[r2SCAN+SOC] Cu3Pt [C2/m, monoclinic], lattice fixed to that of PtAu3: density of states within about 0.2 eV of the Fermi level = 0.453 states/eV per atom, mean Fermi velocity = 5.554 10⁵ m/s
[r²SCAN] VPd2Au [P4/mmm]: density of states within about 0.2 eV of the Fermi level = 0.833 states/eV per atom, mean Fermi velocity = 4.317 10⁵ m/s
[optB86b-vdW] L12 Pt3Ag [Pm-3m], +2% uniaxial strain along [110], other dimensions held: density of states within about 0.2 eV of the Fermi level = 0.968 states/eV per atom, mean Fermi velocity = 4.028 10⁵ m/s, energy relative to the unstrained cell = 5.630 meV/atom, uniaxial stress, positive in tension = 5.631 GPa
[OFR2] AuInNi2 [P4/mmm, tetragonal]: density of states within about 0.2 eV of the Fermi level = 0.330 states/eV per atom
[HSE] Ag4BiSn [F-43m, cubic]: density of states within about 0.2 eV of the Fermi level = 0.424 states/eV per atom
[GGA-PBEsol] BaPt2Sn2 [I4/mmm]: density of states within about 0.2 eV of the Fermi level = 0.588 states/eV per atom
[optB88-vdW] AsBiSb2Y4 [Cmmm, orthorhombic], -3.6% biaxial strain parallel to (001): density of states within about 0.2 eV of the Fermi level = 0.155 states/eV per atom, energy relative to the unstrained cell = 32.27 meV/atom, mean in-plane stress, positive in tension = -5.184 GPa
[optPBE-vdW] AgCrTe4 [P2/m, monoclinic] (remark: not the ground state): density of states within about 0.2 eV of the Fermi level = 0.417 states/eV per atom, spin polarisation near the Fermi level = -18.11 %, largest spin moment on one atom = 2.844 μB